DFT results

β-Si3N4(0001) with 6.0 NH2/nm² and 6.0 NH/nm², gain peak (mostly the scissor of NH2 bonded to Si; the lower in wavenumber of 2 such) in the infrared difference spectrum (after less before, reacting groups only, field normal to the surface, 20 cm-1 line width) of the step N-H* + HfBr4 → N-HfBr3* + HBr, computational cell 1.5 nm² in area by r²SCAN+rVV10 (remark: such values missed their lab check in r2SCAN+rVV10; the product may have lower forms) -> harmonic normal-mode frequency 1561 cm⁻¹
MgZn3Se4 [P-43m], H(Se), ordered alloy, chemical potentials referenced to the elemental phases by r²SCAN with HSE06 band edges (remark: not checked against measurements) -> formation energy for E_F in the middle of the band gap 2.82 eV, energetically most favorable charge state, Fermi level halfway between VBM and CBM 1 e